Task: estimate the HSE06-D3(BJ)//r2SCAN+rVV10 result for the reaction Ge2H6(g) → Ge2H5* + H* (dissociative adsorption) at the two atoms of one dimer (bare Si and bare Si) on otherwise chlorine-covered, 2×1-reconstructed (001) surface of silicon (calculated in a cell of 2.36 square nanometers) (remark: not checked against measurements).
Answer: ΔE$_{ads}$ of the pre-reaction complex (negative when bound) -0.95 eV and reaction energy ΔE$_r$ with respect to the isolated reactants -2.89 eV